a Ge dangling bond (backed by two Si and one Ge) with P in place of the Ge near the interface of SiO2 on relaxed Si0.25Ge0.75(001), 1.4 Å into the Si0.25Ge0.75 from interface 1
functional: HISS
remark: one site in one model; not checked against measurements
passivation reaction energy (negative if exothermic) exchanging atoms with black P and Ge (Fermi level at mid-gap of Si0.25Ge0.75): -1.08 eV

Ga2O3 with an amorphous structure, O atom (bonded to 3 Ga at 1.78 to 1.93 Å), non-defective cell, melt-quench realization 6
functional: LAK on r2SCAN geometries
remark: such values missed their lab check; a learned potential made the glass
electric quadrupole coupling constant C_Q of the O-17 nucleus: 5.23 MHz

clean Ti(0001), ordered monolayer of the phosphonic acid C12H27O3P (R-PO(OH)2 → RPO3H* + ½ H2, R = dodecyl), areal density 4.49 nm⁻², 1-molecule supercell
functional: BEEF-vdW on rev-vdW-DF2 geometries
remark: not checked against measurements; r2SCAN+rVV10's magnetism here may be an artefact
work function of the surface without the monolayer: 4.53 eV

tetragonal TiSrO3, scandium atom occupying a titanium lattice site, net charge -1 e
functional: DFT-r2SCAN
mean QTAIM charge q(O) of 3 atoms 2.0 Å from the centre of the defect: -1.32 e
mean QTAIM charge q(O) of 3 atoms 2.1 Å from the centre of the defect: -1.32 e
mean QTAIM charge q(Sr) of 8 atoms 3.4 Å from the centre of the defect: 1.62 e
mean QTAIM charge q(Ti) of 3 atoms 3.9 Å from the centre of the defect: 2.29 e

hexagonal SiC in P63mc, lithium interstitial at the 30-degree Si-core basal-plane Shockley partial, 4H polytype, Burgers vector 1/3⟨1-100⟩, line along ⟨11-20⟩, glide plane (0001), core structure: glide set, with its core atoms paired along the line, one defect per 12.3 Å of line
functional: HSE06 on r2SCAN geometries
remark: not checked against measurements
thermodynamically stable defect charge state at the core, midgap Fermi level: 1 e
ground-state charge of the defect in bulk material away from the dislocation, E_F at the middle of the band gap: 1 e

hydroxylated hexagonal La2O3(0001), with 10.0 OH per nm², C atom (bonded to H, O and 2 C) of intact adsorbed iPrOH, coverage 0.83 per nm²
functional: HSE06 ΔSCF on r2SCAN+rVV10 geometries
remark: its lab check passed, but had no case like this; one of several forms of this termination; the surface is metastable, as it has a lower form; a little less sure, as it converged slowly
BE(C 1s) relative to E_vac of the surface prior to adsorption (single-line experimental calibration): 290.90 eV

amorphous InGaZnO_x (In/Ga/Zn molar ratio 1/4/1), O atom (bonded to 1 In and 2 Ga; 3.16 Å from the defect) at an O vacancy (charge +2; the missing O was bonded to 1 Ga and 2 Zn; nearest metals Ga at 2.2 Å, Zn at 2.4 Å, Zn at 2.6 Å, Ga at 3.2 Å and Ga at 3.5 Å)
functional: DFT-r2SCAN
remark: not checked against measurements; a learned potential made the glass; includes a lasting rearrangement of the glass; without the cell's charged background, about 0.2 eV higher per unit of positive charge; with the core hole its sign may differ
initial-state O 1s binding energy relative to the average for oxygen in the defect-free film: -0.02 eV
ΔE_B(O 1s, initial state) with respect to the same site in the defect-free cell: 0.29 eV

clean Pd(111), C atom (in CO; bonded to O, and to 3 Pd of the surface) of reacted Mo(CO)6 (split into C5MoO5 (on Pd) and CO (on Pd)), surface concentration Γ = 0.95 nm⁻²
functional: RPBE ΔSCF on r2SCAN+rVV10 geometries
remark: its lab check passed, but had no case like this; other products may be lower
BE(C 1s) relative to the Fermi edge with single-line experimental calibration: 285.55 eV

amorphous InGaZnO4, reaction Ga-O + HCl → Ga-Cl + H-O of one molecule with one Ga-O bond, at one 1.92 Å bond picked as typical, with the attacked Ga bonded to 5 O, and the leaving O to 1 Ga, 2 Zn and 1 In at angles of 102°, 105° and 109° to the bond
functional: r2SCAN on r2SCAN+rVV10 geometries
remark: the same calculation in r2SCAN+rVV10 missed its lab check on reaction energies; a learned potential made the glass; other bonds change too; the search is unsure in glasses with a metal; the molecule falls apart with no barrier; the attacked bond doesn't fully break; includes a lasting rearrangement of the glass
net reaction energy E_rxn (reference: molecule in vacuum and empty glass matrix, negative values favorable): 1.36 eV

cubic TaC in Fm-3m, suspended (111)-oriented film, 1.16 nm in thickness,, 9-atomic-layer slab, Ta termination on both surfaces, 300 K, current ∥ [1-21]
functional: DFT-r2SCAN
remark: not checked against measurements
ballistic conductance per width G/W at -0.2 eV relative to the Fermi level: 5.11 G₀/nm
ballistic conductance per width G/W at -0.1 eV relative to the Fermi level: 4.81 G₀/nm
ballistic conductance per width G/W at +0.1 eV relative to the Fermi level: 8.52 G₀/nm
ballistic conductance per width G/W at +0.2 eV relative to the Fermi level: 8.96 G₀/nm

zinc-blende GaP in F-43m, Mg on Ga's site next to Mg on Ga's site, charge -1, spin 1/2, about C2v symmetry, nucleus: Ga with 4 P at 2.35 to 2.37 Å, 5.97 Å from the atom with the most spin, mean of 2 alike
functional: r2SCAN on HSE06 geometries
remark: probably depends on the cell's size; rough, as it's sensitive to the k-mesh; the isotropic part lacks core polarization; in a test radical the isotropic part was over 25% off the all-electron value
isotropic hf interaction constant a of ⁶⁹Ga: -9.59 MHz
b(⁶⁹Ga) (axial hf term, A∥ = a + 2b): 3.89 MHz

amorphous indium gallium zinc oxide (In:Ga:Zn = 4:1:1 in atomic ratio) with interstitial oxygen, site hosting a peroxo group at defect charge 0, one O bound to two In (2.15, 2.37 Å) and the other to three In (2.15, 2.28, 2.38 Å)
functional: HISS
remark: a learned potential made the glass; not checked against measurements, and a related check on crystals missed; a single hole may be bound too weakly; one site in one model; includes a lasting rearrangement of the glass
correlation energy U: -0.62 eV